Within PBEsol, TiMnAsSb(11-20) in P3m1, trigonal (7.5 Å slab) is found to have a total magnetic moment per atom of 0.99 μ_B/atom. cubic perovskite CdCsBr$_3$ was studied in PET-OMat-S (machine-learned potential), where its polycrystalline longitudinal sound velocity equals 2.990 km s⁻¹, its shear sound speed (polycrystalline) equals 1.592 km s⁻¹ and its Debye temperature (elastic) equals 161.1 K. Within HSE06@PBE, wurtzite BN(11-20) (6.4 Å slab) is found to have an ionization potential (IP) of 7.35 eV. Within r2SCAN, neutral interstitial oxygen (O$_\text{i}$) in AlIn$_2$N$_3$ in P3m1, trigonal (simulation box of 24 atoms) is found to have a calculated largest gap near E$_F$ of 0.800 eV and a calculated ε(lowest unoccupied) − ε(highest occupied) of 0.800 eV. Bismuth on the niobium site (Bi$_\text{Nb}$) (next to 6 N) in Nb$_2$Ta$_2$CN$_3$ in P3m1, trigonal (doped with 25% bismuth) was studied in revTPSS, where its average DOS within approximately ±0.4 eV of the Fermi level equals 0.412 states/eV per atom. Within r2SCAN, Ti$_2$CN(010) in C2/m, monoclinic (4.5 Å slab) is found to have an average DOS within approximately ±0.2 eV of the Fermi level of 0.362 states/eV per atom. rutile HfO$_2$(100) (12.1 Å slab) was studied in r2SCAN (remark: doubtful: it includes the strain energy of another functional's geometry), where its surface energy equals 1.51 J m-2. Al$_2$NP(11-20) in R-3m, rhombohedral (9.4 Å slab) was studied in PET-OMat-S (machine-learned potential), where its surface energy equals 0.22 J m-2. ordered Ge$_{0.5}$Sn$_{0.5}$O$_2$ in Pmn2$_1$, orthorhombic was studied in MACE-MPA-0+D3(BJ) (machine-learned potential), where its heat of formation equals -1.87 eV per atom. The (11-20) surface of NaScSTe in R3m (6.0 Å film) was studied in PBE, where its conduction band minimum below the vacuum level equals 3.66 eV. WCu$_2$S$_2$Se$_2$ in Cmm2, orthorhombic was studied in optB88-vdW, where its harmonic mean of the directional hole effective masses equals 0.750 m_e. ordered PbS$_{0.6}$Se$_{0.4}$(11-20) in R-3m, rhombohedral (6.3 Å slab) was studied in r2SCAN (remark: doubtful: the gap is so narrow that the bands may be crossed or inverted), where its calculated E$_g$ (direct) equals 0.172 eV. Within EAM (force field), NiPtCoFe in Pmmm, orthorhombic is found to have a G$_{VRH}$ of 51.75 GPa, a Hill Young's modulus E$_H$ of 142.1 GPa and a Poisson's ratio ν$_H$ in the Hill approximation of 0.372. Within PET-OMat-S (machine-learned potential), ordered Cd$_{0.25}$Zn$_{0.75}$S$_{0.75}$Te$_{0.125}$Se$_{0.125}$ in Pm, monoclinic is found to have a G$_{VRH}$ of 24.65 GPa, a Hill Young's modulus E$_H$ of 64.67 GPa, a maximum zone-centre vibrational frequency of the computational cell of 318.3 cm⁻¹, a mixing energy relative to CdZn$_3$S$_3$Se and CdZn$_3$S$_3$Te in the R3m structure of 1.216 meV atom⁻¹, a Poisson's ratio ν$_H$ in the Hill approximation of 0.311 and a polycrystalline longitudinal sound velocity of 4.452 km s⁻¹. Within r2SCAN, a neutral yttrium vacancy (V$_\text{Y}$) (site 1 of 2) in ordered YTa$_{0.5}$Nb$_{0.5}$O$_4$ in C2, monoclinic (24-atom simulation cell, with respect to the elemental phases) is found to have a defect formation energy of 15.77 eV. Within RPBE, ordered W$_{0.5}$Mo$_{0.5}$Si$_2$(100) in C2/m, monoclinic (7.8 Å slab) is found to have an average DOS within approximately ±0.2 eV of the Fermi level of 0.575 states/eV per atom.